Computed values

crystal, system, functional, remark, result
amorphous In-Ga-O with In:Ga = 2:1, "O atom (bonded to 2 In and 2 Ga; to 1 In and 2 Ga without the defect; 3.64 Å from the defect) at interstitial H (charge -1; as a hydroxyl; nearest metals Ga at 2.4 Å, In at 2.7 Å, In at 2.8 Å, Ga at 2.8 Å and In at 3.0 Å)", HSE06 on r2SCAN geometries, "such values missed their lab check; a learned potential made the glass; it may ionize in a larger cell; metals trap two of the electrons, and in HSE06 such forms are almost never as stable as charge +1", nuclear quadrupole coupling constant C_Q of ¹⁷O 3.81 MHz
"GaN(10-10), with one NH2 on each top Ga and one H on each top N", "reaction N-H* + GaCl3 → N-GaCl2* + HCl (first ligand exchange), 0.99 nm² cell", r2SCAN+rVV10, -, ΔZPE (adsorbed reactants → transition state) 0.00 eV; ZPE(TS) − ZPE(separated reactants) 0.02 eV; ΔZPE_ads (pre-reaction state) 0.02 eV; ZPE contribution to ΔE_rxn (separated products relative to separated reactants) -0.12 eV